DFT results

crystal; functional; minimum interfacial distance [Å]; interface dipole barrier [eV]
Fm-3m TiN(100) on Fdd2 Sr3As4(010); r2SCAN+rVV10; 2.75; 0.10